First-principles data

| compound | case | method | remark | result |
|---|---|---|---|---|
| pristine cubic TaN(100), distorted | (2,4-dimethylpentadienyl)(ethylcyclopentadienyl)ruthenium adsorbed, surface cell area 1.54 nm² | transition-state theory on optB88-vdW//r2SCAN+rVV10 | not checked against measurements; crowded by its periodic images; its electronic state is in doubt; the adsorbed molecule has a nearly broken bond; the ideal slab's distortion is peculiar to this cell | Arrhenius activation energy of molecular desorption (250 °C) 3.22 eV; log10 of the rate constant of molecular desorption in s⁻¹ (150 °C) -18.2; log10 of the rate constant of molecular desorption in s⁻¹ (250 °C) -10.9; log10 of the rate constant of molecular desorption in s⁻¹ (350 °C) -5.9; log10 of the rate constant of molecular desorption in s⁻¹ (450 °C) -2.4 |
| clean ruthenium (0001) surface | reaction C8H17S* → C8H17* + S* at a full inhibitor layer of 1-octanethiol (bound by OctSH → C8H17S* + ½ H2; 5.7 per nm²), surface cell area 1.57 nm² | r2SCAN+rVV10 | - | S-C distance at the transition state (a bond that the reaction breaks) 2.48 Å; lower bound on the transition state's imaginary frequency 139 cm-1; zero-point correction to the activation barrier -0.07 eV |
| amorphous WO3 with 4.1 × 10¹⁴ OH/cm² (model of W native oxide) | tricarbonyl(trimethylenemethane)ruthenium adsorbed on a full inhibitor layer of 3-hexyne (bound by hexyne + H* → C6H11*; 2.7 per nm²), less one molecule per cell,, surface cell area 1.46 nm², p = 10 Pa | transition-state theory on r2SCAN+rVV10 | not checked against measurements; one patch of a glass that a learned potential made; with estimated vibrations | log10 of the equilibrium fractional coverage by the intact molecule, ignoring reactions (250 °C) -7.5 |
| Cu(100) + ½ ML Cl (4-fold hollow, c(2×2)) | reaction Cl* + MoO2Cl2 → MoO2Cl3* (bound by one of its O in the place of that Cl), surface cell area 1.01 nm² | optB88-vdW//r2SCAN+rVV10 | r2SCAN+rVV10 missed its lab check on barriers; a higher saddle may lie on the way; the saddle may be that of another motion | activation barrier (from the adsorbed state) 0.82 eV; transition-state energy (relative to the separated reactants) 0.33 eV |
| Si(110) slab with one H adsorbed on each Si atom of the top layer | reaction Si-H* + Si3H8 → Si-SiH3* + SiH3(SiH3), surface cell area 1.25 nm², p = 10 Pa | transition-state theory on optB88-vdW//r2SCAN+rVV10 | r2SCAN+rVV10 missed its lab check on sticking probabilities | Arrhenius activation energy of the reaction from the adsorbed state (250 °C) 2.43 eV; log10 of the rate constant of the reaction from the adsorbed state in s⁻¹ (250 °C) -11.7; log10 of the reverse rate constant in s⁻¹ (250 °C) -11.9; log10 of the reaction probability per collision (250 °C) -24.3 |
| a-MoO3 surface (4.1 OH nm⁻²) representing the native oxide of molybdenum | reaction O-[C4H12NSi]* + Ru(EtCp)2 → O-Ru(EtCp)* + [C4H12NSi]EtCp (Ru(EtCp)2 = bis(ethylcyclopentadienyl)ruthenium) at a full inhibitor layer of bis(dimethylamino)dimethylsilane (bound by SiMe2(NMe2)2 + H* → SiC4H12N* + C2H7N; 2.0 per nm²), less one molecule per cell,, surface cell area 1.46 nm² | HSE06-D3(BJ)//r2SCAN+rVV10 | not checked against measurements; its electronic state is in doubt; one patch of a glass that a learned potential made | reaction energy (from the separated reactants to the adsorbed products) 1.84 eV; reaction energy (from the separated reactants to the separated products) 3.06 eV |
| clean TiN(100) | reaction [C4H10O3Si]H* + RuO4 → [C4H10O3Si]ORuO2(OH)* at a full inhibitor layer of butyltrihydroxysilane (bound by Si(nBu)(OH)3 → SiC4H11O3* + ½ H2; 5.6 per nm²), surface cell area 1.78 nm², p = 10 Pa | transition-state theory on optB88-vdW//r2SCAN+rVV10 | not checked against measurements; with estimated vibrations | Arrhenius activation energy of the reaction from the adsorbed state (250 °C) 1.13 eV; log10 of the rate constant of the reaction from the adsorbed state in s⁻¹ (250 °C) -0.1; log10 of the reverse rate constant in s⁻¹ (250 °C) -5.7; log10 of the reaction probability per collision (250 °C) -10.5 |
| α-cristobalite SiO2(101) (Si-H coverage 4.9 nm⁻²) | reaction Si-H* + Hf(NEtMe)4 → Si-Hf(NEtMe)3* + HNEtMe (Hf(NEtMe)4 = tetrakis(ethylmethylamido)hafnium), surface cell area 1.63 nm² | rev-vdW-DF2//r2SCAN+rVV10 | not checked against measurements | reaction energy (from the separated reactants to the adsorbed products) 0.22 eV; reaction energy (from the separated reactants to the separated products) 0.45 eV; desorption energy of the gaseous product 0.23 eV |
| (0001) facet of wurtzite-type ZnO bearing 5.6 bridging hydroxyl (OH) groups per square nanometer | reaction O-H* + Hf(NMe2)4 → O-Hf(NMe2)3* + HNMe2 (Hf(NMe2)4 = tetrakis(dimethylamido)hafnium) at a full inhibitor layer of (dimethylamino)trimethylsilane (bound by SiMe3(NMe2) + H* → SiC3H9* + C2H7N; 2.8 per nm²), surface cell area 1.44 nm², p = 10 Pa | transition-state theory on optB88-vdW//r2SCAN+rVV10 | not checked against measurements; the polar slab has an unscreened field; with estimated vibrations | log10 of the net rate per site in s⁻¹, ignoring competing reactions (150 °C) -37.3; log10 of the net rate per site in s⁻¹, ignoring competing reactions (250 °C) -31.6; log10 of the net rate per site in s⁻¹, ignoring competing reactions (350 °C) -27.7 |
| clean tungsten (110) surface | TaCl5 adsorbed on a full inhibitor layer of aniline (bound by aniline → C6H6N* + ½ H2; 2.7 per nm²), surface cell area 1.48 nm², p = 10 Pa | transition-state theory on optB88-vdW//r2SCAN+rVV10 | not checked against measurements; with estimated vibrations | log10 of the equilibrium fractional coverage by the intact molecule, ignoring reactions (400 °C) -5.6 |
| clean molybdenum (110) surface | (1,3-cyclohexadiene)(p-cymene)ruthenium adsorbed, surface cell area 1.12 nm² | transition-state theory on rev-vdW-DF2//r2SCAN+rVV10 | this method missed its lab check on desorption; crowded by its periodic images; the adsorbed molecule has a nearly broken bond | Arrhenius activation energy of molecular desorption (250 °C) 5.03 eV; log10 of the rate constant of molecular desorption in s⁻¹ (150 °C) -39.6; log10 of the rate constant of molecular desorption in s⁻¹ (250 °C) -28.2; log10 of the rate constant of molecular desorption in s⁻¹ (350 °C) -20.4; log10 of the rate constant of molecular desorption in s⁻¹ (450 °C) -14.8 |
| amorphous Al2O3 with 7.2 OH/nm² | reaction GeCl4 → GeCl3* + Cl* (with one of the surface's OH pulled off it and onto the Ge, so that the unit has no bond to the surface), surface cell area 1.11 nm² | rev-vdW-DF2//r2SCAN+rVV10 | not checked against measurements; a product has no bond to the surface, and might desorb; one patch of a glass that a learned potential made; the slab has a lower form | reaction energy (from the separated reactants to the adsorbed products) -0.91 eV |